DFT results

| Crystal | Space group | Case | Method | Remark | Result |
|---|---|---|---|---|---|
| HfSn2SiO8 | I-4m2 | neutral Va(Si) center, 48-atom cell, from the pure elements | HSE | doubtful: it includes the strain energy of another functional's geometry | defect formation enthalpy ΔHf 13.50 eV |
| CaRh6Ge3Sb | P-6m2 | neutral B(i) center, 33-atom cell | r²SCAN | - | maximum host-atom displacement 0.330 angstrom |
| RhPt8 | I4/mmm | Al(Pt) center (next to 11 Pt and 1 Rh), 1 in 24 | r2SCAN+SOC | - | density of states within about 0.4 eV of the Fermi energy 1.256 states/eV per atom |
| NiCuAl | Cmcm | (001) surface, 5.7 Å film | r²SCAN | - | surface energy σ 2.02 J m⁻² |